Computed values

Compound	Symmetry	Case	Theory	Remark	Substitution energy E_sub [eV]
SnZnCu2S4	I-42m	substitutional Ru on the Sn site (Ru_Sn), 1/4 substitution	MS0	doubtful: it includes the strain energy of another functional's geometry	1.16
stannite-type ZnCu2GeS4	-	substitutional Bi on the Ge site (Bi_Ge), 1/4 substitution	PBEsol	-	1.39